| Formula | System | Functional | Remark | Energy relative to the bulk wurtzite (P63mc) phase and free H2O at 0 K [meV per cation] | Energy of the crystal that it was cut from relative to the bulk wurtzite (P63mc) phase [meV per cation] |
|---|---|---|---|---|---|
| isolated ZnO(100) slab of 8 cation planes built from the B1 (Fm-3m) phase | 2×2 slab model with a 36 Å² cross section, 4 H₂O added to each of its two faces | one-shot HSE06 on r2SCAN+rVV10 orbitals and geometries | not checked against measurements | 201.9 | 256.7 |